{"compound": "tetragonal magnesium cadmium oxide (MgCd4O5)", "space_group": "I4/mmm", "system": "(110)-oriented surface, d_slab = 9.3 Å", "method": "HSE06", "average nearest-neighbor distance [Å]": 2.229, "extent of the slab's atomic coordinates along the surface normal [Å]": 7.096, "minimum distance between any two atoms [Å]": 2.069}